Calculated properties

* Sn2NbSb(PO4)6 (R3): r²SCANh atomic volume 14 A^3/atom
* RuIr2Si2 (P-3m1): DFT-r2SCAN total magnetic moment per atom 0.0 μB/atom
* CsYCdSe3 (Cmcm), (130) surface: DFT-r2SCAN γ_surf 0.3 J m⁻²
* Zr27AsTe26 (P-6m2): DFT-r2SCAN (remark: metallic, and in good metals electrons carry most of the heat) Debye average elastic wave velocity (vm) 3.14 km/s, maximum speed of sound in any direction 5.61 km/s, slowest speed of sound in any crystal direction 2.38 km/s, acoustic impedance Z (polycrystal) 37.1 MRayl, amorphous limit of the lattice thermal conductivity at 300 K from the Cahill model 0.67 W/m·K
* SmBi2O4Cl (P4/mmm): r²SCAN, for its lowest face (remark: 4f levels left out) surface energy γ 0.38 J m⁻², ionization potential of the surface 6.95 eV
* AgCdGaTe3 (Cc), neutral gallium-site vacancy (VGa), Ga-rich: r²SCAN+rVV10 energy of formation 2.3 eV
* BaCd2P2 (P-3m1), neutral cadmium-site vacancy (VCd), Cd-rich: DFT-r2SCAN energy of formation 2.3 eV
* Al2CTe (I-42d): DFT-HSE06 calculated lowest direct bandgap 1.37 eV, calculated electronic band gap Eg with SOC included 1.24 eV, theoretical density 4.34 g/cm³, formation energy ΔEcp relative to the most competing phases 99 meV/atom
* Sr11SnV24O72 (Pm): DFT-HSE06 calculated band gap 2.8 eV
* CaAl2Se4 (Cccm): r²SCAN+U ΔSCF, scaled to measurement estimated energy of the first Ce³⁺ 4f–5d absorption band 3.02 eV
* NbPd6Al (P4/mmm): DFT-r2SCAN compression modulus 198 GPa
* SrMg2Ga2N4 (P4/m): DFT-r2SCAN ΔHf -0.8 eV/atom
* In4SeS5 (P3m1): r²SCAN+rVV10 ΔHf -0.7 eV/atom
* YbB4 (P4/mbm), (001) surface: r²SCAN+rVV10 γ_surf 2.8 J m⁻²
* SrAl2O4 (P21), interstitial O: the study of a defect (r²SCAN, against HSE06's band edges) defect formation energy E_f (EF at midgap, most favorable chemical potentials) 2.16 eV, interstitial E_f at EF = Eg/2 (elemental chemical potential) 1.06 eV
* Hf2MnSi2(001) slab (C2/m): DFT-r2SCAN γ_surf 2.1 J m⁻²